First-principles data

r2SCAN run on NbNi5Pt6 (space group Cmmm) finished: avg. Bader charge (Nb) = 1.68 e, avg. Bader charge (Ni) = 0.32 e, avg. Bader charge (Pt) = -0.55 e
r2SCAN run on Cu2NiCa2 (space group Immm, no. 71) finished: avg. Bader charge (Ca) = 1.29 e, avg. Bader charge (Ni) = -0.96 e, avg. Bader charge (Cu) = -0.81 e
r2SCAN run on Be2Pd3Sr (space group P6/mmm, no. 191) finished: avg. Bader charge (Sr) = 1.37 e, avg. Bader charge (Pd) = -1.40 e, avg. Bader charge (Be) = 1.41 e
r2SCAN run on Nb6Ta3Ti (space group P21/m, no. 11) finished: avg. Bader charge (Ti) = 0.87 e, avg. Bader charge (Ta) = -0.17 e, avg. Bader charge (Nb) = -0.06 e
r2SCAN run on Ga2Zn3Ba2 (space group C2/m, no. 12) finished: avg. Bader charge (Ba) = 1.19 e, avg. Bader charge (Zn) = -0.38 e, avg. Bader charge (Ga) = -0.62 e
r2SCAN run on Pt3Zn2 (space group P4/mmm) finished: avg. Bader charge (Pt) = -0.45 e, avg. Bader charge (Zn) = 0.67 e
r2SCAN run on TiNa2GeO5 (space group P4/nmm, no. 129) finished: avg. Bader charge (Na) = 0.88 e, avg. Bader charge (Ti) = 2.28 e, avg. Bader charge (Ge) = 2.47 e, avg. Bader charge (O) = -1.30 e
r2SCAN+rVV10 run on SbOF (antimony(III) oxyfluoride) (space group Pbca, no. 61) finished: avg. Bader charge (Sb) = 2.08 e, avg. Bader charge (O) = -1.29 e, avg. Bader charge (F) = -0.79 e
r2SCAN run on Sn4GaPd3Ba2 (space group P-4m2, no. 115) finished: avg. Bader charge (Ba) = 1.27 e, avg. Bader charge (Pd) = -0.85 e, avg. Bader charge (Ga) = -0.15 e, avg. Bader charge (Sn) = 0.04 e
r2SCAN+rVV10 run on LuTeCl (space group Pmmn, no. 59) finished: avg. Bader charge (Lu) = 1.93 e, avg. Bader charge (Te) = -1.18 e, avg. Bader charge (Cl) = -0.74 e
r2SCAN run on AgRhCa3 (space group Fmmm, no. 69) finished: avg. Bader charge (Ca) = 1.24 e, avg. Bader charge (Rh) = -2.16 e, avg. Bader charge (Ag) = -1.57 e
r2SCAN+U run on CoKTeO6 (space group P312, no. 149) finished: avg. Bader charge (K) = 0.90 e, avg. Bader charge (Co) = 1.78 e, avg. Bader charge (Te) = 3.38 e, avg. Bader charge (O) = -1.01 e
r2SCAN run on Zn3Ir (space group Pmmn, no. 59) finished: avg. Bader charge (Ir) = -1.12 e, avg. Bader charge (Zn) = 0.37 e
r2SCAN run on Pt5Ni7 (space group Pmmm, no. 47) finished: avg. Bader charge (Ni) = 0.31 e, avg. Bader charge (Pt) = -0.43 e
r2SCAN+rVV10 run on C9H7N3OS (space group P-1, no. 2) finished: avg. Bader charge (C) = 0.39 e, avg. Bader charge (H) = 0.20 e, avg. Bader charge (O) = -1.25 e, avg. Bader charge (N) = -1.32 e, avg. Bader charge (S) = 0.30 e
r2SCAN run on La4Cu2N (space group C2/m) finished: avg. Bader charge (La) = 1.09 e, avg. Bader charge (Cu) = -1.28 e, avg. Bader charge (N) = -1.81 e